{"compound": "VCo2Ga", "space_group": "No. 221", "method": "BEEF-vdW", "magnetic moment per atom [μB/atom]": 0.5, "measured": "VCo2Ga (Fm-3m): saturation moment per atom = 0.487 μB (at 4.2 or 5 K)"}
{"compound": "W2Mo2Se3Te5", "space_group": "No. 8", "system": "8 GPa", "method": "r²SCAN+rVV10", "calculated E_g^dir [eV]": 1.038}
{"compound": "Ga4Sb4P5As3", "space_group": "No. 25", "method": "WC", "remark": "doubtful: it includes the strain energy of another functional's geometry", "formation energy from the elements [eV atom⁻¹]": 0.0}
{"compound": "C6H5NO3", "space_group": "No. 11", "system": "4 GPa", "method": "r²SCAN+D3(BJ)-ATM", "electron effective mass [m_0]": 1.44}